At the ωB97M-V//PBE0-D3(BJ) level, gaseous PCl4 shows a ground-state spin multiplicity of 2. According to HSE06 on r²SCAN+rVV10 geometries, a monolayer of GeS isostructural with SnS (at +4% strain along the armchair axis with the other axis held, uniform polarization reversal at fixed lattice) (remark: not checked against measurements; not at this method's own saddle) has a switching barrier of 719.04 meV per 4-atom cell. According to r²SCAN+rVV10, tetragonal ZrO₂ in P42/nmc with Y at 6.25% of the cation sites, compensating O vacancies at 1.56% and non-compensating O vacancies at 1.56% of the O sites (fully relaxed, single Zr₃₀Y₂O₆₂ SQS) has a mean Born effective charge of Y of 4.02 e, a mean Born effective charge of Zr of 5.37 e and a mean Born effective charge of O of -2.73 e. At the a collision-limit estimate on ωB97M-V//PBE0-D3(BJ) level, the gas-phase reaction MoPhF5 → MoF5 + Ph (remark: not checked against measurements) shows a log10 of an upper bound on the high-pressure rate constant in s⁻¹ (200 °C) of 5.3, a log10 of an upper bound on the high-pressure rate constant in s⁻¹ (300 °C) of 7.8 and a log10 of an upper bound on the high-pressure rate constant in s⁻¹ (400 °C) of 9.5. According to r²SCAN+rVV10, AlMeCl2 adsorbed on Si(100)-(2×1), with one OH and one H on each dimer, and every OH on the same side of the row (0.85 intact molecules per nm²) has a shortest bond from adsorbate Al to surface O of 1.86 Å, a shortest hydrogen bond (O-H···Cl, from the surface's H to the acceptor) of 2.35 Å, a largest change in Al-Cl bond length on adsorption of 0.078 Å, a largest change in Al-C bond length on adsorption of 0.010 Å and a largest change in C-H bond length on adsorption of 0.004 Å. According to PBE0-D3(BJ)//ωB97X-D3(BJ), the gas-phase dissociative ionization e⁻ + IrO2I → IrOI⁺ + O + 2 e⁻ (remark: not checked against measurements; a ground state's spin is unsure) has a thermochemical threshold energy at 0 K of 14.26 eV. At the RPBE//rev-vdW-DF2 level, Mo(CH₂CHCHCH₂)₃* dissociation to Mo(CH₂CHCHCH₂)₂(CH₂CHCHCH)* + H* at the (110) surface of molybdenum (remark: the barrier may be far too high, as the path may not begin at the reactant's lowest pose) shows an activation barrier from the adsorbed reactant of 3.29 eV and an energy of the transition state relative to the gas-phase reactant of 0.34 eV. At the transition-state theory on rev-vdW-DF2 level, a single Mg adatom on bare Ti-terminated TiN(111) (remark: the same calculation in r2SCAN+rVV10 missed its lab check on barriers; the program warned about an electronic state; only a scale, as the barrier is under 3 kT) shows a rate per path of hopping in the easiest direction (25 °C) of 3.2e+11 s⁻¹, a rate per path of hopping in the easiest direction (100 °C) of 4.7e+11 s⁻¹, a rate per path of hopping in the easiest direction (250 °C) of 7.3e+11 s⁻¹ and a rate per path of hopping in the easiest direction (400 °C) of 9.4e+11 s⁻¹. According to transition-state theory on r²SCAN+rVV10 (no better than guessing on published processes), the initial uptake of tricarbonyl(2,3-dimethylbutadiene)ruthenium after the inhibitor butanal (100 Pa; a layer with a one-molecule gap in each cell wherever it stays) on bare TiN(100) versus amorphous Si3N4 with 4.3 NH2 and 4.3 NH per nm² (precursor at 10 Pa) (remark: this method missed its lab check on sticking probabilities; first steps on ideal surfaces, not a film's selectivity; one patch of a glass that a learned potential made; the limits are for a further step that takes 1 s or no time; the slab has a lower form; this approach missed its lab check on selectivity; uptake on TiN(100) is rough) has a lower limit of log10 of the uptake rate on TiN(100) over that on Si3N4 (150 °C) of -17.3, a lower limit of log10 of the uptake rate on TiN(100) over that on Si3N4 (250 °C) of -17.1, a lower limit of log10 of the uptake rate on TiN(100) over that on Si3N4 (350 °C) of -16.9, a upper limit of log10 of the uptake rate on TiN(100) over that on Si3N4 (150 °C) of -6.7, a upper limit of log10 of the uptake rate on TiN(100) over that on Si3N4 (250 °C) of -5.9 and a upper limit of log10 of the uptake rate on TiN(100) over that on Si3N4 (350 °C) of -5.3. At the rev-vdW-DF2 level, RuCp2 adsorbed on Ru(10-15) precovered with 1.8 (Cp) per nm² (surface cell area 1.69 nm²) shows a net Bader charge on the adsorbate of -0.37 e, a work function change on adsorption of -0.41 eV and a highest harmonic wavenumber of the adsorbate of 3142 cm-1. According to HSE06, substitutional tantalum on the aluminum site in alpha-aluminium oxide (R-3c, no. 167) (energetically preferred configuration in each charge state) (remark: the supercell may bias an open shell's anisotropy; not checked against measurements) has a change in formation energy at a hydrostatic volume change of -1.5% (charge 0) of 262 meV, a change in formation energy at a hydrostatic volume change of +1.5% (charge 0) of -254 meV, a change in formation energy at -2% biaxial strain in the (001) plane (charge 0) of 568 meV, a change in formation energy at +2% biaxial strain in the (001) plane (charge 0) of -555 meV, a change in formation energy at -1% strain under uniaxial stress along [100] in the most favourable orientation (charge 0) of 93 meV and a change in formation energy at +1% strain under uniaxial stress along [100] in the most favourable orientation (charge 0) of -114 meV. According to PBEsol, a 4-atom Cu cluster on hydroxylated monoclinic HfO2(-111), with 2.3 terminal OH and 2.3 bridging OH per nm² (lowest form found, unreacted with the surface) (remark: the same calculation in r2SCAN+rVV10 missed its lab check) has a binding energy per atom against isolated adatoms (positive if bound) of 1.44 eV, an energy to detach one atom as an isolated adatom of 2.38 eV, an energy per atom relative to the bulk metal of 1.42 eV, a binding energy per atom against free atoms (positive if bound) of 2.65 eV and an energy to split into adsorbed clusters of 2 and 2 atoms of 1.07 eV.